First-principles data

* bare Ru(0001), reaction Hf(NMe2)4 → C8H23HfN4* + H* (by C-H scission; Hf(NMe2)4 = tetrakis(dimethylamido)hafnium), 1.01 nm² cell: r²SCAN+rVV10 (remark: crowded by its periodic images) Bader partial charge on the reacting Ru atom in the transition-state structure 0.04 e, Bader partial charge on the reacting C atom in the transition-state structure 0.22 e, Bader partial charge on the reacting H atom in the transition-state structure -0.04 e